Calculated properties

Au$_{2}$Hg$_{2}$O$_{5}$ (P$\bar{3}$m1, #164) by LDA → electronic DOS in a window of about ±0.2 eV centered on the Fermi energy 0.438 states/eV per atom
HfZrSe4 (P-4m2) by WC (remark: doubtful: the gap is so narrow that the bands may be inverted) → hole effective mass (harmonic mean over directions) 0.261 m0
NiFe$_{2}$ (C2/m, #12), under biaxial strain of -0.5% in the (001) plane by GGA-PBEsol → cell volume per atom 10.8 Å³/atom
ZrTiPb$_{2}$O$_{6}$ (Amm2, #38) by r²SCAN (remark: doubtful) → electron band mass 1.07 m0
WGeO4 (P2/c) by GGA-PBE → formation energy -1.78 eV atom⁻¹
ScYSi$_{2}$O$_{7}$ (C2, #5), under biaxial strain of +1.2% in the (001) plane by GGA-PBEsol → ε(0) 10.5
t-Te, under biaxial strain of -1% in the (10$\bar{1}$0) plane by LDA → theoretical band gap E$_{g}$ 0.00 eV; vs expt.: unstrained Te (hexagonal, P3121): band gap = 0.32 eV (electrical conductivity)
NiFeB$_{2}$ (Pmn2$_{1}$, #31), under biaxial strain of +1.2% in the (001) plane by GGA-PBE → a 3.109 Å, lattice constant b 5.263 Å, length of lattice vector c 3.926 Å, ρ$_{calc}$ 7.039 g/cm3, mean nearest-neighbour distance 1.969 Å, minimum first-shell distance around Fe 2.042 Å
Na$_{6}$GeTe (P$\bar{6}$m2, #187) by PET-OMat-S (machine-learned potential) → cell volume per atom 29.6 Å³/atom
CaF2-type Ga$_{2}$Pt, under biaxial strain of -0.8% in the (001) plane by vdW-DF-cx → electronic DOS in a window of about ±0.2 eV centered on the Fermi energy 0.409 states/eV per atom, Fermi-surface average of v$_{F}$ 10.04 10⁵ m/s, energy relative to the unstrained structure 0.421 meV atom⁻¹, avg. in-plane stress (+ = tension) -0.566 GPa
IrNa$_{4}$O$_{4}$ (I4/m, #87) by GGA-PBE → minimum optical phonon frequency ω$_{min}$ at the Γ point (imaginary modes negative) 158.8 cm-1
TiSSe, sheet, uniaxial strain of -2.4% in the sheet plane, transverse to the shortest primitive vector by GGA-PBEsol → workfunction 5.51 eV
VIrSi (F-43m) by GGA-PBEsol → modulus of rigidity (Hill average) 81.77 GPa, aggregate Young's modulus Y (VRH) 218.0 GPa, single-crystal elastic constant C11 294.6 GPa, single-crystal elastic constant C12 179.3 GPa, single-crystal elastic constant C44 103.3 GPa
TiSnPb$_{2}$O$_{6}$ (P4/mmm, #123), under 9 GPa pressure by GGA-PBEsol → cell volume per atom 12.2 Å³/atom
BiMn2InO6 (R3) by RPBE → largest local magnetic moment (spin contribution) 3.499 μB
NiCuAl2 (P4/mmm) by GGA-PBE → cell volume per atom 12.7 Å³/atom